First-principles data

## atomic H coadsorbed with 5.4 preadsorbed I atoms per nm² on Mo(321), 1.11 nm² cell
rev-vdW-DF2 results
closest H(ads)–Mo(surf) contact: 1.91 Å